Task: estimate the DFT (r2SCAN) result for a (11-20)-oriented surface of trigonal CoAu2AgIn (space group No. 156) (4.3-Å-thick slab) (remark: doubtful: the cells may differ in a second way, such as a distortion that only some of them made, so their differences needn't come from the stated change).
Answer: E_vac − EF 4.25 eV

Task: estimate the DFT (PBEsol) result for tetragonal Ti4AgAu3Zn8 (space group No. 139) (remark: doubtful: the cell and its end members may not have kept one structure).
Answer: mixing enthalpy with respect to P4/mmm TiAuZn2 and P4/mmm TiAgZn2 2.391 meV/atom

Task: estimate the DFT (PBEsol) result for a neutral native Pd interstitial (Pd(i)) in rhombohedral Pd3AuSn2Sb6 (space group No. 148) (24 atoms/cell).
Answer: density of electronic states g(E) within roughly 0.4 eV on either side of the Fermi level 0.416 states/eV per atom

Q: What does DFT (r2SCAN) give for a neutral Al-on-Ga antisite (next to 1 Al and 1 Ga) in La3Ga3Al (space group P-1) (28-atom cell)?
A: The density of electronic states g(E) within roughly 0.4 eV on either side of the Fermi level is 0.650 states/eV per atom.